Computed values

MoCl4 on Si-precovered Mo(321) (5.4 Si/nm²) (1.11 nm² cell) was studied in optB88-vdW//rev-vdW-DF2 (remark: the same calculation in rev-vdW-DF2 missed its lab check on clean surfaces; it may split as it lands), where its energy of adsorption (negative = exothermic) equals -3.70 eV.

CH3N(CH3)CH2CHNCH3 adsorbed on Al-terminated NiAl(100) was studied in RPBE//rev-vdW-DF2 (remark: the same calculation in rev-vdW-DF2 missed its lab check), where its energy of adsorption (negative = exothermic) equals -1.77 eV and its formation energy E_f with respect to gaseous CH4, NH3 and H2 equals 5.19 eV.

Within rev-vdW-DF2, CO adsorbed on Si-terminated MnP-type RhSi(011) (axes b < a < c) precovered with 2.5 Cl per nm² (1.58 nm² cell) (remark: this method missed its lab check on clean surfaces) is found to have an energy of adsorption (negative = exothermic) of -1.37 eV and a weakening of adsorption relative to the clean surface (positive if weaker) of -0.09 eV.

a CH3NCH2 adsorbate on Si-terminated Mo3Si(110) bearing 8.9 C atoms nm⁻² (1.35 nm² cell) was studied in rev-vdW-DF2 (remark: this method missed its lab check on clean surfaces; the surface itself rearranges; may include a further rebuilding of the surface), where its energy of adsorption (negative = exothermic) equals -1.46 eV and its weakening of adsorption relative to the clean surface (positive if weaker) equals 0.22 eV.

Within optB88-vdW//rev-vdW-DF2, Al(CH3CH(CH2)CH3)2(acac) adsorbed on Al/Cu-terminated θ-CuAl2(101) (acac: acetylacetonate) (remark: the same calculation in rev-vdW-DF2 missed its lab check) is found to have an energy of adsorption (negative = exothermic) of -1.40 eV and a formation energy w.r.t. Al(s) + CH4(g) + H2O(g) + H2(g) of 6.73 eV.

SiH2I2 on Si-terminated tetragonal MoSi2(112) with 8.1 preadsorbed Cl atoms per nm² (1.24 nm² cell) was studied in r²SCAN+rVV10//rev-vdW-DF2 (remark: the same calculation in rev-vdW-DF2 missed its lab check on clean surfaces; the surface itself rearranges; the layer has a lower arrangement that the search missed; may include a further rebuilding of the surface), where its energy of adsorption (negative = exothermic) equals -0.48 eV and its weakening of adsorption relative to the clean surface (positive if weaker) equals 0.16 eV.

Within rev-vdW-DF2//r²SCAN+rVV10, TaCl5 on a Ge(100)-(2×1) slab whose dimers each hold one OH and one H, with all OH on the same side of the row (coverage 0.78 per nm², intact) (remark: not checked against measurements; a bond of the surface opens) is found to have an adsorption energy, defined as E(adsorbate/surface) − E(surface) − E(free adsorbate) of -1.80 eV.

the β-Si3N4(10-10) surface bearing 4.5 NH2 and 4.5 NH per nm², with adsorbed O2 (coverage 0.76 per nm², intact) was studied in RPBE-D3//r²SCAN+rVV10 (remark: not checked against measurements; at best metastable, as a reacted form is lower in r2SCAN+rVV10), where its adsorption energy, defined as E(adsorbate/surface) − E(surface) − E(free adsorbate) equals -0.15 eV.

Within ωB97M-V//r²SCAN+rVV10, EtSH adsorbed on bare anatase TiO2(001) (coverage 0.78 per nm², intact) (remark: not checked against measurements; the real surface's reconstruction is left out; the surface is metastable, as it has a lower form; at best metastable, as a reacted form is lower in r2SCAN+rVV10; a bond of the surface opens) is found to have an adsorption energy, defined as E(adsorbate/surface) − E(surface) − E(free adsorbate) of -1.13 eV.

Within RPBE-D3//r²SCAN+rVV10, NF3 on GaN(0001) where each top Ga atom carries either OH (three in four) or H2O (one in four) (coverage 0.95 per nm², intact) (remark: not checked against measurements; the slab has an unscreened polarization field; the surface is metastable, as it has a lower form; at best metastable, as a reacted form is lower in r2SCAN+rVV10) is found to have an adsorption energy, defined as E(adsorbate/surface) − E(surface) − E(free adsorbate) of -0.11 eV.

Within rev-vdW-DF2, Al(CH3)2Cl adsorbed on Al-terminated RuAl(100) precovered with 1.9 tmm per nm² (1.07 nm² cell, tmm: trimethylenemethane) (remark: this method missed its lab check on clean surfaces) is found to have an energy of adsorption (negative = exothermic) of -1.79 eV and a weakening of adsorption relative to the clean surface (positive if weaker) of -0.02 eV.

Ti(OiPr)4 adsorbed on a free monolayer of WS2 (coverage 0.72 per nm², intact) was studied in rev-vdW-DF2//r²SCAN+rVV10 (remark: not checked against measurements), where its adsorption energy, defined as E(adsorbate/surface) − E(surface) − E(free adsorbate) equals -0.94 eV.